1. ZrTiIr4Cu2 (P4/mmm), (1,1) superlattice: PET-OMat-S (machine-learned potential) elastic stiffness constant C44 120.7 GPa, ν_H 0.306, isotropic aggregate V_P 4.875 km s⁻¹, transverse sound velocity v_t of the polycrystalline aggregate 2.575 km s⁻¹, θ_D from the mean sound velocity 350.2 K
2. PbAt2, sheet: r2SCAN+rVV10 ionisation energy 6.10 eV
3. NiPtCu6 (I4mm), (1,1) superlattice: v2-sregTM calculated band-gap energy 0.00 eV
4. MgCoPtIn (P4/mmm), (1,1) superlattice: MACE-MPA-0 (machine-learned potential) G_H 37.37 GPa, polycrystalline Young's modulus (Hill) 101.3 GPa, elastic stiffness constant C11 196.7 GPa, elastic stiffness constant C12 50.39 GPa, elastic stiffness constant C13 112.7 GPa, elastic stiffness constant C33 118.5 GPa
5. VMoC2 (P3m1), (2,2) superlattice: DFT-PBEsol density of states within about 0.4 eV of the Fermi energy 0.634 states/eV per atom
6. Hf2CuPd (P4mm), 1 + 1 superlattice: DFT-PBEsol cell volume per atom 17.0 Å3/atom
7. ordered Ta2.5Nb2.5Mn (Pmma), (2,2) superlattice: DFT-r2SCAN D_calc 12.20 g/cc, mean NN distance 2.711 Å, unit cell dimension a 13.63 Å, b-axis length 3.217 Å, length of lattice vector c 9.183 Å, average distance d_avg from Nb to the 14 nearest atoms 2.989 Å
8. Ge2STe (Pm): DFT-PBEsol onset of the high-absorption region (α ≥ 10/μm) 0.803 eV, reflectance R at λ = 589 nm 47.70 %, optical extinction coefficient at a wavelength of 589 nm 2.008, n(193 nm) 1.076, optical extinction coefficient at a wavelength of 193 nm 2.101
9. BaPdRuGe2 (I-4m2): DFT-r2SCAN cell volume per atom 21.7 Å3/atom
10. Pd2Pt2CoNi (P21/m), 2 + 2 superlattice: DFT-HSE06 magnetic moment 0.78 μB/atom
11. TiMoS2Te2 (P3m1): rVV10 cell volume per atom 23.0 Å3/atom
12. HfFeIrGa (F-43m): PET-OMat-S (machine-learned potential) bulk modulus 190 GPa